First-principles data

- monoclinic Pb3ZrTi2O9 (space group No. 6): HSE06 calculated VBM–CBM gap 3.50 eV